Task: estimate the PBEsol result for BaAl$_2$SnO$_6$ (P4/mmm) (remark: doubtful).
Answer: average DOS within approximately ±0.2 eV of the Fermi level 0.186 states/eV per atom